Simulation summary

Compound & Space group & Functional & Average volume per atom [Å^3/atom] \\
\hline
Al$_7$P$_2$As$_3$Sb$_2$ & #160 & DFT (r2SCAN) & 23.9 \\
Ta$_6$CN$_5$ & #38 & optPBE-vdW & 11.8 \\